DFT results

r²SCAN on r²SCAN+rVV10 geometries run on bare Si0.5Ge0.5(100), with buckled dimers (p(2×2)), S atom (in F3S; bonded to 3 F, and to Ge of the surface) of reacted SF6 (split into F3S (on Ge), F (on Ge) and 2 × F (on Si)), coverage 0.82 per nm² (remark: one random arrangement of the alloy; other products may be lower) finished: ground-state Bader charge of S = 1.45 e